Computed values

| crystal | case | method | remark | result |
|---|---|---|---|---|
| H loss from cyclo[C(CH2CH3)CH2CH2CH2CH2CH2]* to the surface, giving cyclo[C(CH2CH3)CH2CH2CH2CH2CH]* + H*, on Ru(0001) | - | rev-vdW-DF2 | this method missed its lab check | activation energy (E_a) relative to the adsorbed reactant state 0.51 eV |
| CHC(a) → CH(a) + C(a) on Mo(110) precovered with 6.2 × 10¹⁴ O atoms/cm² | lateral cell area: 1.12 nm² | optB88-vdW//rev-vdW-DF2 | the same calculation in rev-vdW-DF2 missed its lab check on clean surfaces' barriers | activation energy (E_a) relative to the adsorbed reactant state 1.39 eV; E_TS(covered) − E_TS(clean), both relative to the gas phase 0.82 eV |